Simulation summary

Task: estimate the r²SCAN with HSE06 band edges result for Sr on the Ga site in Al3GaP4 (P-43m, cubic) (ordered alloy) (remark: this method missed its lab check).
Answer: max. stable charge state q 1 e and lowest stable charge state -1 e

Task: estimate the r²SCAN+rVV10 result for charge-compensated Lu-doped tetragonal HfO2 (P42/nmc) with Lu on 6.25% of cation sites and vacancies on 1.56% of O sites (Hf30Lu2O63 SQS supercell, one configuration, matched to the polar phase's (001) plane at -2% biaxial strain, own lowest-energy orientation).
Answer: mean Z* of Lu 3.94 e, mean Z* of Hf 5.27 e and mean Z* of O -2.63 e

Q: What does r2SCAN meta-GGA give for Os diffusion by exchange with a vacancy in niobium diboride (P6/mmm, hexagonal) (occupying the Nb lattice site, associated with a missing Nb atom) (remark: not checked against measurements; the ideal crystal is unstable in this method)?
A: The solute–vacancy binding enthalpy at 0 K (positive when the pair is bound) is 0.02 eV.

Q: What does RPBE//rev-vdW-DF2 give for the reaction Ru(Me-amd)2(CO)2* → Ru(Me-amd)2(CO)* + CO* on Ru(0001) precovered with 5.0 CH3 per nm² (1.59 nm² cell, Me-amd: N,N'-dimethylacetamidinate) (remark: the clean surface was searched harder than the layer; it binds differently on the clean surface)?
A: The transition-state energy relative to that on the clean surface, both referenced to the gas phase is 2.64 eV.

Q: What does harmonic transition-state theory on rev-vdW-DF2 give for the reaction Mo((CH3)3CN)2(N(CH3)2)2* + O* → Mo((CH3)3CN)2(CH3NCH2)(N(CH3)2)* + OH* on Mo(321) precovered with 7.8 O per nm² (simulation cell of 1.67 nm² in the surface plane) (remark: this method missed its lab check on clean surfaces' barriers; the layer rearranges into a higher form than its reference, and a lower one may exist; it may split as it lands; may be too fast, as any rise to the separated fragments isn't counted)?
A: The lg(kf/s⁻¹) at 200 °C, site-normalised, unit coverages is -5.7, the lg(kf/s⁻¹) at 300 °C, site-normalised, unit coverages is -2.4 and the lg(kf/s⁻¹) at 400 °C, site-normalised, unit coverages is -0.1.

Task: estimate the LAK ΔSCF on r²SCAN geometries result for an O atom (bonded to 3 Al at 1.78 to 1.84 Å; 4.8 Å into the amorphous Al2O3 from the electrode's outer plane) in a stack of amorphous Al2O3 layer contacted on both sides by Pt(111) (remark: atoms' shifts narrowly missed their lab check; one small model of the interface; the shift's zero is unsure by a few tenths of an eV).
Answer: O 1s core-electron binding energy shift (ΔCEBE), zeroed at the mean for amorphous Al2O3 lying 3 to 5.5 Å from the metal 0.23 eV

Task: estimate the r2SCAN meta-GGA result for a CuInP2S6-type monolayer of AgGaP2S6 (relaxed from a polar start) (remark: not checked against measurements; it has no polar well).
Answer: computed band gap 1.69 eV

Q: What does HSE06 hybrid DFT give for a pair made of N on the O site and an interstitial H atom in monoclinic gallia (at the O site with 3 Ga neighbors (average distance 1.87 Å), spin moment 1 μB in the +1 charge state and 0 μB in the 0 charge state, with the +1 charge state in a metastable structure) (remark: one charge is never the lowest (negative U))?
A: The (+/0) CTL above the VBM is 0.34 eV and the (+/0) CTL below the CBM is 3.87 eV.

Q: What does HSE06 on r²SCAN geometries give for an In atom (bonded to 5 O at 2.06 to 2.35 Å) in amorphous 2:1:2 indium-gallium-zinc oxide (no defects, quench #5) (remark: such values missed their lab check, which had only other elements; a learned potential made the glass)?
A: The ¹¹⁵In quadrupolar coupling constant C_Q is -237 MHz.

Q: What does HSE06 hybrid DFT give for a pair made of an interstitial H atom and an interstitial O atom in 4H-carborundum (total magnetic moment 1 μB for q = 0 and 0 μB for q = -1, metastable configuration at q = 0) (remark: one charge is never the lowest (negative U); such energies were too low in their lab check)?
A: The vertical transition energy for radiative electron capture, initial charge state 0 is 1.72 eV, the vertical photoionisation energy for electron release from charge state -1 is 2.92 eV, the vertical PL energy, valence band hole captured by the defect at q = -1 is 0.22 eV and the vertical photoionisation energy for hole release from charge state 0 is 1.42 eV.

Task: estimate the r2SCAN meta-GGA result for CdTe (F-43m) at a substitutional N doping level of 4.5×10²⁰ cm⁻³ (Te-site dopant fraction x = 3.12%) (periodic dopant array, charge state q = 0, cell fixed to the undoped r2SCAN+rVV10 lattice, no SOC) (remark: the same calculation in HSE06 missed its lab check).
Answer: computed bandgap shift upon doping, measured between the host-like band edges -0.219 eV

Q: What does HSE06 on r²SCAN geometries give for an O atom (bonded to 2 In, 1 Ga and 1 Zn; 3.35 Å from the defect) at interstitial H (charge +1; as a hydroxyl; nearest metals Zn at 2.5 Å, In at 2.7 Å, Zn at 2.7 Å, In at 2.8 Å and Ga at 3.1 Å) in amorphous In-Ga-Zn oxide (In:Ga:Zn = 2:3:1) (remark: such values missed their lab check; a learned potential made the glass; includes a lasting rearrangement of the glass)?
A: The ¹⁷O quadrupole coupling constant (C_Q) is 1.55 MHz.

Task: estimate the r2SCAN meta-GGA result for an O atom (bonded to 2 Ga and 2 Zn at 1.89 to 2.14 Å) in amorphous Ga-Zn-O with Ga:Zn = 1:1 (no defects, quench #7) (remark: such values missed their lab check; a learned potential made the glass).
Answer: ¹⁷O quadrupole coupling constant (C_Q) -3.35 MHz and electric field gradient asymmetry parameter 0.86

Q: What does r2SCAN meta-GGA give for a Ga atom (bonded to 4 O; 3.13 Å from the defect) at interstitial H (charge -1; as H on metal; nearest metals Ga at 1.8 Å, Zn at 1.8 Å, Zn at 2.8 Å, In at 2.9 Å and Ga at 3.1 Å) in amorphous 1:3:2 indium-gallium-zinc oxide (remark: not checked against measurements; a learned potential made the glass; usually not the lowest form at this charge; without the cell's charged background, about 0.2 eV higher per unit of positive charge; with the core hole its sign may differ)?
A: The initial-state ΔBE(Ga 1s) vs. the Ga mean in the defect-free film is -0.38 eV and the defect-induced initial-state shift in the Ga 1s binding energy of the same atom is -0.03 eV.

Q: What does r²SCAN+rVV10 give for XeF2 adsorbed on hydroxylated monoclinic HfO2(001) with 7.6 × 10¹⁴ bridging OH per cm² (adsorbed as the whole molecule, 0.95 per square nanometre) (remark: at best metastable, as a reacted form is lower in r2SCAN+rVV10)?
A: The shortest F(adsorbate)-Hf(surface) bond length is 2.35 Å and the maximum change in Xe–F bond length upon adsorption is 0.089 Å.

Task: estimate the LAK on r²SCAN geometries result for a Ga atom (with a share of the trapped electrons; neighbours O at 1.87, 1.92 and 1.93 Å; nearest metal Ga at 2.52 Å; 1.55 Å from the defect) at an O vacancy (charge 0; the missing O was bonded to 2 Ga and 1 Zn; nearest metals Ga at 1.5 Å, Ga at 1.6 Å, Zn at 2.4 Å, Zn at 3.1 Å and Ga at 3.2 Å) in amorphous Ga-Zn-O with Ga:Zn = 2:1 (remark: such values missed their lab check; a learned potential made the glass).
Answer: gallium-71 quadrupolar coupling C_Q -19.1 MHz and electric field gradient asymmetry parameter 0.72